Computed values

r2SCAN+rVV10 predicts that a surface Zn atom (bonded to 3 S, and to N of the adsorbate; 0.2 Å below the adsorbate-free surface's top heavy atom) beside intact adsorbed aniline on bare zinc-blende ZnS(110) (coverage 0.82 per nm²) has a shortest bond length Zn-S of 2.29 Å, a longest bond length Zn-S of 2.33 Å and a bond length Zn-N (to the adsorbate) of 2.17 Å.